Calculated properties

| compound | symmetry | method | E_form [eV atom⁻¹] |
|---|---|---|---|
| CsYCo₂Br₈ | C2/m | r²SCAN+U+rVV10 | -1.34 |
| PdPoI₂ | P2₁/m | r²SCAN+rVV10 | -0.30 |
| La₂MgN₂ | I4/mmm | DFT (r2SCAN) | -1.16 |
| Ti₃RuTe₆ | R-3 | DFT (r2SCAN) | -0.70 |
| MnGa2Br2Cl6 | C2/m | r²SCAN+U+rVV10 | -1.30 |
| Cu2Ag7 | I4/mmm | DFT (r2SCAN) | 0.04 |
| LiPt₃B | P-62m | DFT (r2SCAN) | -0.55 |
| Sr₂AcPaSb₄ | P2/m | r²SCAN+rVV10 | -1.14 |
| Cs2Fe(SO4)2·2H2O | P-1 | r²SCAN+U | -1.66 |
| LaAu₄Ga₂Al | R-3m | DFT (r2SCAN) | -0.52 |
| NaBiSiS₄ | P2₁/c | DFT (r2SCAN) | -0.84 |
| Ag₄Zn₅ | I4/mmm | DFT (r2SCAN) | -0.03 |
| ScNi2B | P6222 | DFT (r2SCAN) | -0.56 |
| Sc₅Sn₂As | I4/mcm | DFT (r2SCAN) | -0.73 |
| Sr₆I₇Br₅ | Amm2 | r²SCAN+rVV10 | -2.09 |
| SmCo2P2 | I4/mmm | DFT (r2SCAN) | -1.02 |
| ZnGa₁₂Al₆ | R-3 | DFT (r2SCAN) | 0.10 |
| GaPO2S2 | C2 | DFT (r2SCAN) | -1.35 |
| NaRa₄CuO₄(CO₃)₂ | I-42m | DFT (r2SCAN) | -2.22 |
| Mg2IrIn | P63/mmc | DFT (r2SCAN) | -0.38 |
| Ta₂Sb₂S₇ | Imm2 | r²SCAN+rVV10 | -0.70 |
| Rh₂MnAl | P4/mmm | DFT (r2SCAN) | -0.83 |
| Bi₂CuO₃(SO₄) | C2/c | DFT (r2SCAN) | -1.35 |
| CsPuHBr₆ | P1 | r²SCAN+rVV10 | -1.39 |